P42/nmc tetragonal HfO2, Gd on 6.25% of cation sites, compensating O vacancies on 1.56% of O sites, clamped to the polar phase's (111) plane at -3% biaxial strain, in its own lowest orientation, one quasi-random Hf30Gd2O63 cell | r²SCAN+rVV10 (remark: not checked against measurements; the tetragonal cell is distorted, and is tetragonal only on average) | mean electronic dielectric constant: 4.57
Hf(NMe2)4 adsorbed on a free monolayer of MoS2, coverage 0.72 per nm², intact | r²SCAN+rVV10 (remark: not checked against measurements) | E_slab+ads − E_slab − E_ads,free: -0.74 eV
the product complex of the gas-phase ligand exchange Rh(CH2CHCH2)3 + AlCl3 → Rh(CH2CHCH2)2Cl + Al(CH2CHCH2)Cl2, singlet | r²SCAN-D4//ωB97X-D3(BJ) (remark: not checked against measurements) | H(298 K) − ΣH(free reactants, 298 K): -86.2 kJ mol⁻¹
Si, Ta at an interstitial site, charge +1, spin 1, about C3v symmetry, nucleus: Si with 4 Si at 2.34 to 2.46 Å and 1 Ta at 2.81 Å, 2.81 Å from the atom with the most spin, mean of 3 alike | r²SCAN on HSE06 geometries (remark: the ground state is unsure; sensitive to the k-mesh) | spin density integrated over the atom's Voronoi cell: 0.060 electrons
vacant O site near the junction of SiO2 with the (110) surface of Si, 3.4 Å into the amorphous SiO2 from interface 2, at a site bonded to 2 Si, Fermi level at the VBM of Si, against O2 molecules | HISS (remark: one site in one model; not checked against measurements) | ΔH_f (q = +2): 5.55 eV | ΔH_f (q = 0): 5.54 eV
AsGa (space group F-43m, No. 216), under a constant hydrostatic pressure of 8 GPa, in shear on (111) along [11-2], other stresses relaxed, stress and strain counted from the hydrostatic state | r²SCAN | strain enthalpy at 21% shear strain: 88.0 meV per atom | strain enthalpy at 24.5% shear strain: 113.2 meV per atom | strain enthalpy at 28% shear strain: 138.9 meV per atom | strain enthalpy at 31.5% shear strain: 164.7 meV per atom | strain enthalpy at 35% shear strain: 189.9 meV per atom
cubic O3Y2 (space group Ia-3, No. 206), N dopant on an O site | r²SCAN | net atomic charge of N from Bader analysis, defect charge state +3: -0.20 e | net atomic charge of N from Bader analysis, defect charge state +2: -0.65 e | net atomic charge of N from Bader analysis, defect charge state 0: -1.43 e | net atomic charge of N from Bader analysis, defect charge state -1: -1.90 e
the gas-phase dissociative electron attachment e⁻ + TeI3 → TeI2⁻ + I | CCSD(T)//ωB97X-D3(BJ) (remark: not checked against measurements) | 0 K thermochemical threshold energy: -2.13 eV
gaseous Ir(EtCp) | ωB97M-V//ωB97X-D3(BJ) | ground-state spin multiplicity (2S+1): 3
LuPtSi (space group Pnma), r2SCAN structure, axes b < a < c | r²SCAN+SOC + Boltzmann transport with a constant relaxation time (remark: the same calculation in r2SCAN missed its lab check on Hall coefficients for a constant mean free path; so anisotropic that a polycrystal's value can lie far from the mean) | ordinary R_H at 295 K (H ∥ a, low-field limit, negative if electron-like): 5.87 ×10⁻¹⁰ m³/C | ordinary Hall coefficient R_0 at 295 K in a weak field parallel to b (negative for electron-like carriers): -0.594 ×10⁻¹⁰ m³/C | ordinary Hall coefficient R_0 in the low-field limit (T = 295 K, H ∥ c, negative for electrons): 3.56 ×10⁻¹⁰ m³/C | orientationally averaged weak-field ordinary Hall coefficient at 295 K: 2.94 ×10⁻¹⁰ m³/C
the reaction HCO* → CO* + H* on Mo/Si-terminated tetragonal MoSi2(110) | harmonic transition-state theory on optB88-vdW//rev-vdW-DF2 (remark: the same calculation in rev-vdW-DF2 missed its lab check on barriers) | log10 k_f(200 °C) in s⁻¹: 3.5 | log10 k_f(300 °C) in s⁻¹: 5.4 | log10 k_f(400 °C) in s⁻¹: 6.7 | log₁₀(k_−1/s⁻¹), reverse step, per site with θ = 1 for each reacting adsorbate, T = 300 °C: 0.5
ordered In0.125Al0.875N (space group Cm, No. 8), Ta dopant on an In site, an ordered alloy | r²SCAN with HSE06 band edges (remark: such peaks were too low in GaN) | luminescence band maximum for radiative capture of a hole by the defect with charge +1: 2.72 eV
fluorinated (-111) facet of m-HfO2 carrying 18.3 F per nm², one impact of a neutral 35 eV Ar atom, incident along the normal, aimed at a point 0.1 Å from the middle of the widest gap between the top atoms, on a line that passes 1.73 Å from F 1.0 Å above the top and 1.85 Å from F 0.3 Å above the top, slab at 0 K, at the moment of the greatest force on the projectile | PBEsol on r²SCAN geometries (remark: not checked against measurements; one trajectory, not a mean) | potential energy with respect to the substrate at rest and the projectile at infinite separation: 24.37 eV
amorphous InGaZnO4 (cooled at 270 K/ps), In atom (bonded to 6 O at 2.09 to 2.19 Å), defect-free, quenched sample 7 | r²SCAN (remark: such values missed their lab check, which had only other elements; a learned potential made the glass; the sign means little, as η is near 1) | C_Q(¹¹⁵In): 141 MHz | quadrupole asymmetry parameter η: 0.91
amorphous In-Ga-O with In:Ga = 1:1, O atom (bonded to 1 In and 2 Ga; 3.74 Å from the defect) at interstitial H (charge -1; as a hydroxyl; nearest metals Ga at 2.5 Å, Ga at 2.5 Å, Ga at 2.5 Å, In at 2.5 Å and Ga at 3.1 Å) | r²SCAN (remark: such values missed their lab check; a learned potential made the glass; metals trap two of the electrons, and in HSE06 such forms are almost never as stable as charge +1; includes a lasting rearrangement of the glass) | ¹⁷O quadrupolar coupling constant C_Q: 5.98 MHz | quadrupole asymmetry parameter η: 0.54
otherwise H-covered Ge(001)-2×1, reaction GeH3* + H* → GeH2* + H2(g) (elimination from an adsorbed fragment; the group's H leaves with the other site's H) at neighbouring atoms of two dimers in one row (Ge-GeH3 and Ge-H), 2.56 nm² cell | HSE06-D3(BJ)//r²SCAN+rVV10 with a CCSD(T) cluster correction (remark: not checked against measurements) | reaction energy to the separated products: 1.00 eV | E_rxn, adsorbed final state, no desorption: 2.36 eV
amorphous SiO2 with 4.1 OH per nm², dicobalt hexacarbonyl tert-butylacetylene adsorbed, 1.45 nm² cell | transition-state theory on rev-vdW-DF2//r²SCAN+rVV10 (remark: not checked against measurements; one patch of a glass that a learned potential made; the slab has a lower form) | Arrhenius desorption activation energy of the intact molecule at 250 °C: 0.78 eV | common logarithm of k_des in s⁻¹ for the molecularly adsorbed species leaving intact at 150 °C: 10.2 | common logarithm of k_des in s⁻¹ for the molecularly adsorbed species leaving intact at 250 °C: 12.0
M-phase (P21/c) Hf0.5Zr0.5O2 (-111) film with 8 layers of metal ions and vacuum on both sides, Hf and Zr in alternate planes, with 4 × (O replaced by 2 F) on each face per 44 Å² cell | r²SCAN+rVV10 (remark: not checked against measurements) | avg. bond length (cation layer no. 7 from the higher-vacuum-level surface): 2.133 Å | avg. bond length (cation layer no. 8 from the higher-vacuum-level surface): 2.108 Å
gas-phase reaction CF3I → CF3 + I | PBE0-D3(BJ) | initial-state C-I bond length for the ligand that is lost: 2.147 Å | total Wiberg-Mayer bond order to the leaving ligand: 0.94 | relaxed force constant of the bond that breaks: 211 N/m | Q_Bader(L), L = leaving ligand, reactant geometry: 0.14 e | bond snapping energy (electronic, unrelaxed fragments): 251 kJ mol⁻¹
intermediate in the aqueous cleavage of the Si-Ge bond of SiH2(OH)-Ge(GeH3)3 (a cluster model of SiGe) by water, 3 further explicit waters, in pure water, direct path with no adduct; at this point: with the bond broken and a new group on the center | B3LYP-D4/C-PCM | Si-Ge bond distance (bond to the leaving group): 4.744 Å
clean Ru(0001) surface, C atom (bonded to H and 2 C, and to Ru of the surface; one of 3 alike) of intact adsorbed benzene, coverage 0.99 per nm² | RPBE ΔSCF on r²SCAN+rVV10 geometries (remark: not checked against measurements) | core-level C 1s binding-energy shift (relative to C bonded to H and 2 C in gaseous C6H6, after adding the adsorbate-free surface's work function): -1.13 eV
beta-N4Si3, Au dopant on a Si site, charge -1, atom: Au with 4 N at 1.97 to 2.22 Å, part of the defect | HSE06 ΔSCF on r²SCAN geometries (remark: such values missed their lab check, which had only other elements; the ground state's spin is unsure; the frozen core may make Au's shifts too large) | Au 4f core-level binding energy shift relative to substitutional Au on the Si site in charge state -3: 3.02 eV
P at the Σ5 (310)[001] symmetric tilt grain boundary in fcc Rh, 1.09 solute atoms per nm² | PBEsol (remark: the same calculation in r2SCAN missed its lab check) | most negative segregation energy among the sites, from the most stable site in bulk Rh (negative = attractive): -1.77 eV
Cu5Sn2S7 (space group C2), r2SCAN structure, axes b < c < a | r²SCAN + Boltzmann transport with a constant mean free path (remark: this method missed its lab check) | apparent carrier concentration from the magnitude of the mean Hall coefficient at 295 K: 0.533 ×10²² cm⁻³ | Hall mobility μ_H at 295 K per nanometer of mean free path: 3.24 cm²/Vs